Task: estimate the the RPA on the rivals' mixture (on r2SCAN's orbitals) result for SrNb2O4 [Pbcm].
Answer: RPA energy relative to competing phases -32 meV/atom